{"formula": "HgPb4S5", "sg": "R-3m, No. 166", "xc": "HSE06", "computed smallest direct gap [eV]": 1.048}
{"formula": "C11H15CuCl2N2O2", "sg": "P1, No. 1", "case": "on the lattice of C11H15AuCl2N2O2", "xc": "PBEsol0", "computed smallest direct gap [eV]": 2.228}
{"formula": "C6H8N2O2", "sg": "P21/c, No. 14", "case": "+2% biaxial strain in the (010) plane", "xc": "LDA", "computed smallest direct gap [eV]": 2.398}
{"formula": "TiSiC2", "sg": "P63mc, No. 186", "xc": "vdW-DF2", "computed smallest direct gap [eV]": 1.254}
{"formula": "ordered In0.25Ga0.75P0.5Sb0.5", "sg": "Cmm2, No. 35", "case": "+3% uniaxial strain along [100]", "xc": "B3PW91", "computed smallest direct gap [eV]": 0.865}
{"formula": "Tl2VSCl5", "sg": "I4mm, No. 107", "case": "on the lattice of Tl2TaSCl5", "xc": "DD-RSH-CAM", "computed smallest direct gap [eV]": 3.283}
{"formula": "Ga3Al4P6As", "sg": "R3m, No. 160", "xc": "evGW0@PBEsol", "computed smallest direct gap [eV]": 2.531}
{"formula": "InGaMgO4", "sg": "R3m, No. 160", "case": "+1.6% biaxial strain in the (0001) plane, other dimensions held", "xc": "LDA", "computed smallest direct gap [eV]": 2.193}
{"formula": "FeGaO4", "sg": "I41md", "case": "+1.6% biaxial strain in the (001) plane, other dimensions held", "xc": "HSE06", "computed smallest direct gap [eV]": 1.070, "largest spin moment on one atom [μB]": 2.678}
{"formula": "CsNa2BiSe4", "sg": "I-42m", "xc": "RS-DDH", "computed smallest direct gap [eV]": 1.812}
{"formula": "Al2Te5", "sg": "Cmc21, No. 36", "xc": "r²SCAN+rVV10", "computed smallest direct gap [eV]": 1.434}
{"formula": "Mg2TiO4", "sg": "Imma, No. 74", "case": "-1.6% biaxial strain in the (010) plane", "xc": "HSE06", "computed smallest direct gap [eV]": 5.148, "energy relative to the unstrained cell [meV/atom]": 5.502, "mean in-plane stress, positive in tension [GPa]": -4.908}
{"formula": "delafossite-type CuNbN2", "xc": "TM", "computed smallest direct gap [eV]": 0.613}
{"formula": "ordered CsLaTe0.5Se1.5", "sg": "P3m1, No. 156", "xc": "PBEsol", "computed smallest direct gap [eV]": 1.973}
{"formula": "CdGeP2", "sg": "P-4m2, No. 115", "xc": "HSE06", "computed smallest direct gap [eV]": 0.534, "measured": "CdGeP2 (chalcopyrite, I-42d): band gap 1.72 eV (300 K, direct, undoped)"}
{"formula": "Mg2LuTaO6", "sg": "R3", "xc": "HSE06", "computed smallest direct gap [eV]": 6.244}
{"formula": "C18H18Cl2N2O2", "sg": "P-1, No. 2", "xc": "r²SCAN+rVV10", "computed smallest direct gap [eV]": 3.081}
{"formula": "C4H12F4O2Se2Sn2", "sg": "P-1", "case": "at 0.5 GPa", "xc": "HSE06+D3(BJ)", "computed smallest direct gap [eV]": 4.970, "hole mass (harmonic mean over directions) [m_e]": 2.042}
{"formula": "ordered In0.1Ga0.1Al0.8As0.4Sb0.6", "sg": "Pm, No. 6", "xc": "HSE06", "computed smallest direct gap [eV]": 0.666, "median energy of the optical transitions [eV]": 4.428}
{"formula": "Zn3P2O8", "sg": "P-1, No. 2", "case": "-0.75% uniaxial strain along [010]", "xc": "HSE06", "computed smallest direct gap [eV]": 5.515, "hole mass (harmonic mean over directions) [m_e]": 1.762, "energy relative to the unstrained cell [meV/atom]": 0.155, "uniaxial stress, positive in tension [GPa]": -0.575}
{"formula": "ordered SnSe0.5Te0.5", "case": "sheet", "xc": "LDA", "computed smallest direct gap [eV]": 0.473}
{"formula": "CH2ClI", "sg": "Pna21", "case": "at 2 GPa", "xc": "HSE06+D3(BJ)", "computed smallest direct gap [eV]": 4.206, "hole mass (harmonic mean over directions) [m_e]": 1.662}
{"formula": "CH7N7O4", "sg": "Pc", "xc": "SCAN+rVV10", "computed smallest direct gap [eV]": 2.311}
{"formula": "ordered Al0.5Ga0.5Te", "sg": "Cm, No. 8", "xc": "r²SCAN0", "computed smallest direct gap [eV]": 2.745}